Simulation summary

| Crystal | Case | Method | Remark | Jump distance [Å] | Largest net host-atom displacement for the hop across the barrier [Å] | Diffusion barrier of that individual hop from its less stable site, with coarser settings [eV] | Single-hop migration barrier from the deeper site (coarser settings) [eV] |
|---|---|---|---|---|---|---|---|
| amorphous sp²-bonded BN | one Xe atom, at one cell's bottleneck, in a ring of 8 B and 8 N atoms, centred 2.44 Å from the nearest atom of the undisturbed glass, closest contact Xe to B 2.63 Å | r²SCAN+rVV10 | the glass is a bond-switching model | 6.1 | 0.6 | 1.68 | 2.77 |